Computed values

Formula	Space group	Case	Functional	Remark	Result	expt.
tetragonal Cu8NiIn7Te16	#81	-	DFT (r2SCAN)	-	shear modulus 20 GPa; Young's modulus 54 GPa	-
PbI2	I41/amd	-	r2SCAN+rVV10	-	bulk modulus 16 GPa	PbI2 (CdI2 type, P-3m1): bulk modulus = 15.44 GPa (298 K, adiabatic, Hill average of single-crystal elastic constants, Brillouin scattering)
tetragonal BaAl2C2	#139	-	DFT (r2SCAN)	-	volume 15.6 Å³/atom	-
Ba7Ta6O21	R-3m	(0001) surface	DFT (r2SCAN)	on the first side of (0001), next to O and Ta	energy of H2's fragments side by side in r2SCAN 1.86 eV	-
tetragonal CsTh2Te3	#123	-	DFT (r2SCAN)	-	volume 33.3 Å³/atom	-
monoclinic Ca3Sc4O9	#12	-	DFT-PBEsol	-	volume 11.9 Å³/atom	-
orthorhombic VW	#65	(131)-oriented surface	DFT (r2SCAN)	-	surface energy 3.13 J/m2	-
tetragonal Na3TaSe4	#114	-	the study of doping limits (r2SCAN+rVV10, against HSE06's band edges)	-	n-type doping limit below the conduction-band bottom 0.50 eV	-
monoclinic BaAg8S5	#11	-	r2SCAN+rVV10	-	density 6.75 g/cm³; energy above competing phases -18 meV/atom; cohesive energy 3.54 eV/atom	-
La3Ni2RhZn3	P-62m	-	DFT (r2SCAN)	-	volume 20.1 Å³/atom	-
tetragonal Zr5CN4	#87	element: N, hole: whole	r2SCAN, with a whole hole	-	first inflection of the N K edge with a whole hole 397.3 eV; first peak of the N K edge with a whole hole 400.3 eV; cross-section at the first peak of the N K edge with a whole hole 1.492 Mb; tallest peak of the N K edge with a whole hole 400.3 eV	-
triclinic Li3MgBeAl7Sb4Te8	#1	-	r2SCAN+rVV10	-	formation energy -0.59 eV/atom	-